Calculated properties

When an O atom (neighbours Ga at 1.84 Å (which has 4 O), Ga at 1.85 Å (4 O), Zn at 2.05 Å (5 O); 3.44 Å from the defect) at an O vacancy (charge 0; the missing O was bonded to 2 In and 1 Ga; nearest metals In at 1.5 Å, In at 2.0 Å, Ga at 2.9 Å, Ga at 3.2 Å and In at 3.2 Å) in amorphous InGaZnO4 of low density (5.53 g/cm³) (1 eV broadening, energy scale calibrated to ZnO's measured peak) is calculated with r2SCAN with a full core hole (remark: not checked against measurements; a learned potential made the glass), the cross section at the 1st of 4 maxima in the O K-edge NEXAFS spectrum is 1.19 Mb, the oxygen K-edge photoabsorption cross section at peak 2 of 4 is 0.84 Mb, the oxygen K-edge X-ray absorption cross section at peak 3 of 4 is 0.62 Mb and the O K-edge NEXAFS peak height (absolute cross section, 4th of 4 peaks) is 0.41 Mb.
We ran r2SCAN-D4/SMD//B3LYP-D4 on the aqueous cleavage of the Si-N bond of Si(CH3)(NH2)2-NHSiH3 (a cluster model of SiCN) by water (3 further explicit waters, in pure water, associative path) (remark: this method missed its lab check; ωB97M-V's Si-N barriers are far below those from measured etch rates) and found that its ΔG‡ at 25 °C (maximum rise in G from the reactants or any prior minimum) is 65.7 kJ/mol and its log10 of the Eyring rate constant per bond (s⁻¹) in pure water at 25 °C is 1.3.
When gaseous VF3 (name: vanadium trifluoride) is calculated with ωB97M-V//ωB97X-D3(BJ) (remark: not checked against measurements), the IP_vert is 10.66 eV, the adiabatic ionisation potential (AIP) is 10.21 eV, the EA_vert is 1.27 eV, the adiabatic electron affinity (AEA) is 1.79 eV and the anion VDE is 2.35 eV.
When a Sc dopant on a Si site in α-trisilicon tetranitride (Wyckoff position 6c, coordinated by 4 N at an average distance of 1.74 Å) is calculated with DD-RSH-CAM (remark: less sure for a partly filled d or f shell; this method missed its lab check), the (+/-) defect level above the top of the valence band is 1.49 eV and the (+/-) defect level below the bottom of the conduction band is 5.76 eV.
We ran RPBE on a regular Hf-O bond near the interface of monoclinic HfO2(001) on amorphous SiO2 (0.3 Å into the monoclinic HfO2 from interface 1, total charge 0, reaction: Hf-O + HF → Hf-F + H-O) (remark: one path at one site in one model; the bonds that change differ from those named; not checked against measurements) and found that its forward activation energy is 0.29 eV, its E_TS − E_FS is 0.26 eV and its energy difference between final and initial states, E_f − E_i is 0.04 eV.
When diplatinum silicide (I4/mmm) (Si excess of 0.2 at.%) is calculated with PBEsol + dilute-defect thermodynamics (remark: the same calculation in r2SCAN missed its lab check on diffusion in compounds; a lower path may exist), the Q_eff for basal-plane diffusion via Si vacancies at 300 °C, E_f + E_m is 6.21 eV, the E_a = E_f + E_m for diffusion in the ab plane mediated by Pt antisite-vacancy pairs at 300 °C, effective value is 11.24 eV and the E_a = E_f + E_m for diffusion in the ab plane mediated by Si antisite-vacancy pairs at 300 °C, effective value is 0.86 eV.
When the reaction aniline → NHPh* + H* (by N-H scission) on Ru(0001) (clean surface) (simulation cell cross-section 1.01 nm²) is calculated with rev-vdW-DF2//r2SCAN+rVV10 (remark: not checked against measurements), the energy change from isolated reactants to adsorbed products, surface annealed is -3.03 eV.
We ran ωB97M-V/SMD//B3LYP-D4 on the aqueous reaction with reactants H₂O₂ and Si(GeH₃)₄ and products H₂O and Si(GeH₃)₃(OGeH₃) (in pure water, 1 M undissociated molecules, continuum solvation only) (remark: checked against only a few measurements) and found that its free energy of reaction ΔG_r (T = 25 °C) is -399.2 kJ/mol and its electronic reaction energy ΔE is -411.0 kJ/mol.